Computed values

Compound, Case, Functional, Remark, Result
SiF3(OSiH3) + H3PO4 → SiF3(OP(O)(OH)2) + SiH3(OH) in water, "1 M undissociated species in pure water, implicit solvent only", LC-ωPBE-D3(BJ)/SMD//B3LYP-D4, checked against only a few measurements, G(products) − G(reactants) at 25 °C 26.6 kJ mol⁻¹
H2O2 + SiH2(OH)(SiH2F) reaction yielding H2O + SiH2(OH)(OSiH2F) in water, "1 M undissociated species in pure water, implicit solvent only", DLPNO-CCSD(T)/CBS//B3LYP-D4 plus ωB97M-V/SMD solvation, checked against only a few measurements, G(products) − G(reactants) at 25 °C -581.4 kJ mol⁻¹
aqueous reaction Si(CH3)(OCH3)2(CH2OC(O)(C(CH3)(=CH2))) + H2O → Si(OH)(CH3)(OCH3)(CH2OC(O)(C(CH3)(=CH2))) + CH3OH, "1 M undissociated species in pure water, implicit solvent only", ωB97M-V/SMD//B3LYP-D4, checked against only a few measurements, G(products) − G(reactants) at 25 °C -9.6 kJ mol⁻¹; reaction electronic energy 2.0 kJ mol⁻¹
aqueous HF + Sn(OH)3(OSi(OH)3) reaction that gives Si(OH)4 + SnF(OH)3, "1 M undissociated species in pure water, implicit solvent only", PBE0-D3(BJ)/SMD//B3LYP-D4, checked against only a few measurements; the continuum hydrates HF too weakly, G(products) − G(reactants) at 25 °C -28.9 kJ mol⁻¹
HCl + Te(GeH3)(GeH2OH) reaction yielding TeH(GeH3) + GeH2Cl(OH) in water, "1 M undissociated species in pure water, implicit solvent only", LC-ωPBE-D3(BJ)/SMD//B3LYP-D4, checked against only a few measurements, G(products) − G(reactants) at 25 °C -18.5 kJ mol⁻¹
HF + SiH(GeH3)3 reaction yielding SiF(GeH3)3 + H2 in water, "1 M undissociated species in pure water, implicit solvent only", ωB97M-V/C-PCM//B3LYP-D4, checked against only a few measurements, G(products) − G(reactants) at 25 °C -73.5 kJ mol⁻¹
the aqueous reaction H3PO4 + Ge(OH)3(SGeH3) → P(O)(OH)2(OGe(OH)3) + SH(GeH3), "undissociated molecules at 1 mol/L in pure water, no explicit solvent", ωB97M-V/SMD//B3LYP-D4, checked against only a few measurements, G(products) − G(reactants) at 25 °C 8.1 kJ mol⁻¹; reaction electronic energy 11.7 kJ mol⁻¹
the aqueous reaction H2O2 + GeH2F(SiH3) → H2O + GeHF(OH)(SiH3), "undissociated molecules at 1 mol/L in pure water, no explicit solvent", r2SCAN-D4/SMD//B3LYP-D4, checked against only a few measurements, G(products) − G(reactants) at 25 °C -375.8 kJ mol⁻¹
aqueous reaction H3PO4 + [Si(OH)3(OAl(OH)3)]⁻ → [P(O)(OH)2(OAl(OH)3)]⁻ + Si(OH)4, "1 M undissociated species in pure water, implicit solvent only", ωB97M-V/SMD//B3LYP-D4, checked against only a few measurements, G(products) − G(reactants) at 25 °C -31.8 kJ mol⁻¹; reaction electronic energy -31.3 kJ mol⁻¹
H3PO4 + Si(OH)3(OGe(OH)3) → Si(OH)3(OP(O)(OH)2) + Ge(OH)4 (aqueous phase), "1 M undissociated species in pure water, implicit solvent only", r2SCAN-D4/SMD//B3LYP-D4, checked against only a few measurements, G(products) − G(reactants) at 25 °C 3.0 kJ mol⁻¹
aqueous-phase reaction of Sb(OH)2(OSb(OH)2) with H2O to give two molecules of Sb(OH)3, "1 M undissociated species in pure water, implicit solvent only", r2SCAN-D4/SMD//B3LYP-D4, checked against only a few measurements, G(products) − G(reactants) at 25 °C -6.8 kJ mol⁻¹
aqueous reaction H3PO4 + Y(OH)2(OYF(OH)(H2O))(H2O) → YF(OH)(OP(O)(OH)2)(H2O) + Y(OH)3(H2O), "1 M undissociated species in pure water, implicit solvent only", ωB97M-V/C-PCM//B3LYP-D4, checked against only a few measurements, G(products) − G(reactants) at 25 °C 18.2 kJ mol⁻¹
the aqueous reaction HF + Si(OH)3(CH(SiH3)2) → SiF(OH)3 + SiH3(CH2SiH3), "undissociated molecules at 1 mol/L in pure water, no explicit solvent", LC-ωPBE-D3(BJ)/SMD//B3LYP-D4, checked against only a few measurements; the continuum hydrates HF too weakly, G(products) − G(reactants) at 25 °C -116.8 kJ mol⁻¹
aqueous reaction H3PO4 + Si(OH)3(OSi(OH)2(OSi(OH)3)) → Si(OH)2(OSi(OH)3)(OP(O)(OH)2) + Si(OH)4, "1 M undissociated species in pure water, implicit solvent only", DLPNO-CCSD(T)/CBS//B3LYP-D4 plus ωB97M-V/SMD solvation, checked against only a few measurements, G(products) − G(reactants) at 25 °C 0.6 kJ mol⁻¹
the aqueous reaction CH3C(O)OOH + Si(GeH3)4 → CH3COOH + Si(GeH3)3(OGeH3), "undissociated molecules at 1 mol/L in pure water, no explicit solvent", r2SCAN-D4/SMD//B3LYP-D4, checked against only a few measurements, G(products) − G(reactants) at 25 °C -383.0 kJ mol⁻¹
the aqueous reaction SiH3F + H2O2 → H2O + SiH2F(OH), "undissociated molecules at 1 mol/L in pure water, no explicit solvent", PBE0-D3(BJ)/SMD//B3LYP-D4, checked against only a few measurements, G(products) − G(reactants) at 25 °C -437.0 kJ mol⁻¹
the aqueous reaction H2O + Si(SiH3)2(OSiH3)2 → Si(OH)(SiH3)(OSiH3)2 + SiH4, "undissociated molecules at 1 mol/L in pure water, no explicit solvent", LC-ωPBE-D3(BJ)/SMD//B3LYP-D4, checked against only a few measurements, G(products) − G(reactants) at 25 °C -113.2 kJ mol⁻¹
HCl + In(OH)2(SbH2)(H2O) reaction yielding InCl(OH)2(H2O) + SbH3 in water, "1 M undissociated species in pure water, implicit solvent only", r2SCAN-D4/SMD//B3LYP-D4, checked against only a few measurements, G(products) − G(reactants) at 25 °C -32.9 kJ mol⁻¹
SiF(OSiH3)3 + H2O2 reaction yielding HF + Si(OOH)(OSiH3)3 in water, "1 M undissociated species in pure water, implicit solvent only", LC-ωPBE-D3(BJ)/SMD//B3LYP-D4, checked against only a few measurements; the continuum hydrates HF too weakly, G(products) − G(reactants) at 25 °C 58.4 kJ mol⁻¹
HF + SiH2(SiH3)2 reaction yielding SiH2F(SiH3) + SiH4 in water, "1 M undissociated species in pure water, implicit solvent only", r2SCAN-D4/SMD//B3LYP-D4, checked against only a few measurements; the continuum hydrates HF too weakly, G(products) − G(reactants) at 25 °C -97.3 kJ mol⁻¹
the aqueous reaction Si(OH)3(CH=CH2) + H2O → CH2(=CH2) + Si(OH)4, "undissociated molecules at 1 mol/L in pure water, no explicit solvent", r2SCAN-D4/SMD//B3LYP-D4, checked against only a few measurements, G(products) − G(reactants) at 25 °C -105.8 kJ mol⁻¹
Si(OH)2(OSiH3)(CH2CH2CH3) + HF reaction yielding SiF(OH)2(CH2CH2CH3) + SiH3(OH) in water, "1 M undissociated species in pure water, implicit solvent only", ωB97M-V/SMD//B3LYP-D4, checked against only a few measurements; the continuum hydrates HF too weakly, G(products) − G(reactants) at 25 °C -32.7 kJ mol⁻¹; reaction electronic energy -26.5 kJ mol⁻¹
Si(OH)(CH3)(SiH3)2 + H2O2 reaction yielding Si(OH)(CH3)(SiH3)(OSiH3) + H2O in water, "1 M undissociated species in pure water, implicit solvent only", ωB97M-V/C-PCM//B3LYP-D4, checked against only a few measurements, G(products) − G(reactants) at 25 °C -537.0 kJ mol⁻¹
H2O2 + Si(SiH3)3(OSiH3) reaction yielding H2O + Si(SiH3)2(OSiH3)2 in water, "1 M undissociated species in pure water, implicit solvent only", LC-ωPBE-D3(BJ)/SMD//B3LYP-D4, checked against only a few measurements, G(products) − G(reactants) at 25 °C -505.7 kJ mol⁻¹
aqueous H2O2 + Zr(OH)3(NHZr(OH)3) reaction that gives Zr(OH)3(OOH) + Zr(OH)3(NH2), "1 M undissociated species in pure water, implicit solvent only", ωB97M-V/C-PCM//B3LYP-D4, checked against only a few measurements, G(products) − G(reactants) at 25 °C -86.3 kJ mol⁻¹
HCl + Si(OH)3(NHSiH3) reaction yielding SiH3(NH2) + SiCl(OH)3 in water, "1 M undissociated species in pure water, implicit solvent only", ωB97M-V/SMD//B3LYP-D4, checked against only a few measurements, G(products) − G(reactants) at 25 °C -27.7 kJ mol⁻¹; reaction electronic energy -24.5 kJ mol⁻¹
Si(CH3)3(OCH2CH3) + H2O reaction yielding CH3CH2OH + Si(OH)(CH3)3 in water, "1 M undissociated species in pure water, implicit solvent only", ωB97M-V/SMD//B3LYP-D4, checked against only a few measurements, G(products) − G(reactants) at 25 °C -8.8 kJ mol⁻¹; reaction electronic energy 4.7 kJ mol⁻¹
the aqueous reaction HF + SiHF(GeH3)2 → SiHF2(GeH3) + GeH4, "undissociated molecules at 1 mol/L in pure water, no explicit solvent", ωB97M-V/SMD//B3LYP-D4, checked against only a few measurements; the continuum hydrates HF too weakly, G(products) − G(reactants) at 25 °C -124.9 kJ mol⁻¹; reaction electronic energy -117.1 kJ mol⁻¹
the aqueous reaction SiF3(SnH3) + H2O → SiF3(OH) + SnH4, "undissociated molecules at 1 mol/L in pure water, no explicit solvent", DLPNO-CCSD(T)/CBS//B3LYP-D4 plus ωB97M-V/SMD solvation, checked against only a few measurements, G(products) − G(reactants) at 25 °C -97.0 kJ mol⁻¹
the aqueous reaction H2O + GeF(SiH3)3 → GeF(OH)(SiH3)2 + SiH4, "undissociated molecules at 1 mol/L in pure water, no explicit solvent", r2SCAN-D4/SMD//B3LYP-D4, checked against only a few measurements, G(products) − G(reactants) at 25 °C -22.1 kJ mol⁻¹
aqueous HF + W(O)2(OH)(OW(O)2(OH)) reaction that gives W(O)2F(OH) + W(O)2(OH)2, "1 M undissociated species in pure water, implicit solvent only", LC-ωPBE-D3(BJ)/SMD//B3LYP-D4, checked against only a few measurements; the continuum hydrates HF too weakly, G(products) − G(reactants) at 25 °C -10.4 kJ mol⁻¹
aqueous reaction [PH(O)2(OCH2CH3)]⁻ + H2O → CH3CH2OH + [PH(O)2(OH)]⁻, "1 M undissociated species in pure water, implicit solvent only", DLPNO-CCSD(T)/CBS//B3LYP-D4 plus ωB97M-V/SMD solvation, checked against only a few measurements, G(products) − G(reactants) at 25 °C -1.5 kJ mol⁻¹